According to DFT (r2SCAN), TaCu2Co3Al3 (Amm2) has an avg. distance from Ta to its 13 NNs of 2.710 Å.
According to DFT (r2SCAN), TaNbPt2Si2 (Pmn21) has an avg. distance from Ta to its 13 NNs of 2.897 Å.